Simulation summary

Compound  Space group  Case  Theory  Remark  Energy of substitution [eV]
monoclinic Zr8N3O2  No. 12  Sn_Zr (next to 2 N and 2 O), 1 in 16  r2SCAN+SOC  doubtful: it includes the strain energy of another functional's geometry  2.5
La2FeIn8  P4/mmm  Ni substituting for Fe, 1 in 4  r²SCAN  not the ground state  -1.0
ZrNi2Si2  I4/mmm  Re substituting for Ni, 1 in 10  LDA  doubtful: it includes the strain energy of another functional's geometry  1.5
rhombohedral K3Na3Nb8P5O35  No. 155  F_O (site 6 of 7), 1 in 35  LDA  doubtful: it includes the strain energy of another functional's geometry  1.0
L12 TiPt3  Pm-3m  W substituting for Ti, 1 in 8  PET-OMat-S (machine-learned potential)  -  3.1
tetragonal CuAl7  No. 123  Au_Cu, 1 in 4  vdW-DF  doubtful: it includes the strain energy of another functional's geometry  -0.2
hexagonal NbAu2  No. 191  Fe_Au, 1 in 18  r²SCAN  -  0.7
PtAg3  Pm-3m  Mg substituting for Ag, 1 in 24  PBEsol  -  -1.6
trigonal KInBr3  No. 147  Ga_In (site 2 of 2), 1 in 8  HSE06  -  0.1
kesterite-type CZTS  -  Cd_Sn, 1 in 4  PBEsol  -  0.4
tetragonal MnHgC4N4S4  No. 82  As_S, 1 in 8  MACE-MPA-0 (machine-learned potential)  doubtful: it relaxed to a cell whose proportions differ from the given one's by over 8%  1.1
trigonal ScTiSnN  No. 164  O_N (next to 6 Ti), 1 in 8  r²SCAN  -  -1.1